Simulation summary

crystal & space group & case & theory & remark & result & expt. \\
\hline
monoclinic iron(II) fluoride & #12 & (110)-oriented surface, film thickness 3.7 Å & HSE06 & not the ground state & magnetic moment per atom 1.33 μB/atom & - \\
MnAgIn2Se4 & I-42m & - & vdW-DF2 & - & computed VBM–CBM gap 0.00 eV & - \\
orthorhombic ScZnIn$_{2}$ & #63 & (001)-oriented surface, film thickness 5.0 Å & HSE06 & - & computed VBM–CBM gap 0.00 eV & - \\
monoclinic TiTaO$_{4}$ & #13 & (001)-oriented surface, film thickness 10.0 Å & optB88-vdW & doubtful & electron work function 3.94 eV & - \\
orthorhombic SrO$_{4}$Cl$_{2}$ & #68 & two-dimensional crystal, 1-layer slab & rev-vdW-DF2 & - & computed smallest valence-to-conduction band gap at the same k-point 2.800 eV & - \\
CsTiTe2 & C2/c & (001) surface, 11.8 Å film & HSE06 & - & computed VBM–CBM gap 1.18 eV & - \\
Sc3Pd2Zn7 & C2/m & Pt substituting for Pd, 1 in 6 & N12 & doubtful: it includes the strain energy of another functional's geometry & substitution energy E$_{sub}$ -0.27 eV & - \\
orthorhombic SrCa$_{3}$FePtO$_{8}$ & #38 & - & CHGNet 0.3.0 (machine-learned potential) & doubtful: the cell and its end members may not have kept one structure & alloy formation enthalpy from the Cmmm parent compounds Sr$_{4}$FePtO$_{8}$ and Ca$_{4}$FePtO$_{8}$ 5.127 meV atom⁻¹ & - \\
monoclinic Ga$_{2}$Al$_{3}$O$_{8}$ & #12 & - & PBEsol & - & average DOS within approximately ±0.4 eV of the Fermi level 0.385 states/eV per atom & - \\
In6Al2As7Sb & P3m1 & Ge substituting for As (site 4 of 7), 3.57% Ge & HSE06 & - & computed HOMO-LUMO energy gap ΔE$_{HL}$ 0.000 eV & - \\
HfTiSi & - & (101)-oriented film, ≈10-Å-thick layer with the outermost Ti substituted by Zr, indices in the ordered crystal's lattice basis & r2SCAN & - & average DOS within approximately ±0.2 eV of the Fermi level 0.967 states/eV per atom & - \\
tetragonal NbV$_{4}$Mn$_{5}$ & #123 & (101)-oriented surface, film thickness 11.3 Å & PBEsol & - & average DOS within approximately ±0.2 eV of the Fermi level 0.819 states/eV per atom & - \\
trigonal Rb$_{2}$MgFeH$_{6}$ & #164 & (11-20)-oriented surface, film thickness 9.0 Å & PBEsol & - & E$_{surf}$ 0.34 J m⁻² & - \\
rhombohedral CsRb$_{2}$Ag$_{3}$BiSb & #160 & - & HSE06 & - & crystal density 5.435 g/cm³; mean nearest-neighbour (NN) spacing 3.180 angstrom; a-axis length 6.574 angstrom; unit-cell edge length c 23.46 angstrom; mean nearest-neighbour (NN) distance of bismuth for a coordination number of 3 2.795 angstrom; mean nearest-neighbour (NN) distance of antimony for a coordination number of 3 2.717 angstrom & - \\
Rh2Ge & - & (100) film, about 11 Å thick, with Ir for the outermost Rh & PBEsol & - & average DOS within approximately ±0.2 eV of the Fermi level 0.898 states/eV per atom & - \\
monoclinic In$_{2}$ZrTe$_{3}$ & #12 & (010)-oriented surface, film thickness 12.8 Å & HSE06 & - & conduction band minimum below the vacuum level 4.21 eV & - \\
orthorhombic ordered Hg$_{0.2}$Zn$_{0.8}$S$_{0.8}$Se$_{0.2}$ & #44 & - & r2SCAN & - & CBM effective mass 0.16 m0 & - \\
MgZnSi2N4 & I-4 & - & GW (G0W0 from r2SCAN) & - & computed VBM–CBM gap 4.76 eV & - \\
monoclinic GdGa$_{3}$O$_{6}$ & #12 & - & SevenNet-0 (machine-learned potential) & - & Debye characteristic temperature from elastic data 423.2 K & - \\
HfVO4 & P2/c & neutral O vacancy (4-fold site), 24-atom cell & r2SCAN+D3(BJ) & - & net spin magnetic moment per cell 4.008 μB; maximum site-projected spin moment 1.080 μB & - \\
orthorhombic Lu$_{5}$ScZn$_{5}$Si & #35 & - & vdW-DF-cx & - & computed VBM–CBM gap 0.00 eV & - \\
tetragonal La$_{2}$Pt$_{4}$Al$_{3}$Si & #115 & neutral missing lanthanum atom, 30-atom cell, chemical potentials of the pure elements & r2SCAN & - & defect formation energy 4.40 eV & - \\
tetragonal potassium niobate & - & - & PBEsol & - & a-axis length 3.969 angstrom; unit-cell edge length c 4.067 angstrom & a = 3.996, c = 4.063 Å (tetragonal perovskite, powder neutron diffraction) \\
stannite copper cadmium germanium selenide & #121 & calcium-for-cadmium substitution, on 1 of 4 sublattice sites & HSE06 & - & computed largest energy gap near the Fermi level 1.000 eV; computed HOMO-LUMO energy gap ΔE$_{HL}$ 1.000 eV & undoped Cu2CdGeSe4 (stannite, I-42m): band gap = 1.29 eV (300 K, indirect) \\
tetragonal Zn$_{3}$Al & #123 & - & r2SCAN+D3(BJ) & doubtful & average Fermi velocity 12.05 10⁵ m/s & - \\
orthorhombic silver selenate & #70 & (001)-oriented surface, film thickness 12.5 Å & MACE-MPA-0 (machine-learned potential) & - & E$_{surf}$ 0.32 J m⁻² & - \\
CdHgMg2SSe3 & Cm & - & HSE06 & - & crystal density 4.870 g/cm³; mean nearest-neighbour (NN) spacing 2.561 angstrom; a-axis length 28.48 angstrom; cell length b 4.249 angstrom; unit-cell edge length c 7.355 angstrom; conventional unit cell angle β 105.0 degrees & - \\
orthorhombic Nb$_{3}$Pd & #65 & (010)-oriented surface, film thickness 6.6 Å & HSE06 & doubtful: it includes the strain energy of another functional's geometry & E$_{surf}$ 2.34 J m⁻² & - \\
monoclinic RbInBr$_{2}$ & #15 & - & MACE-MPA-0 (machine-learned potential) & doubtful: it relaxed to a cell whose proportions differ from the given one's by over 8% & formation energy -1.35 eV atom⁻¹ & - \\
Li2Bi2SeS & Pm & - & PET-OMAD-S+D3(BJ) (machine-learned potential) & - & alloy formation enthalpy from the P21/m parent compounds LiBiS and LiBiSe -3.144 meV atom⁻¹ & - \\
cubic HfNbMn$_{2}$ & #225 & neutral manganese-on-hafnium antisite defect, 32-atom host supercell & r2SCAN & doubtful & net spin magnetic moment per cell 12.88 μB & - \\
orthorhombic cesium iodate & #31 & titanium-for-iodine substitution, on 1 of 6 sublattice sites & HSE06 & - & a-axis length 6.791 angstrom; cell length b 4.526 angstrom; unit-cell edge length c 6.768 angstrom; doped-site bond distance d$_{avg}$, averaged over the 3 nearest neighbours 1.782 angstrom; change in cell volume per atom -2.562 % & - \\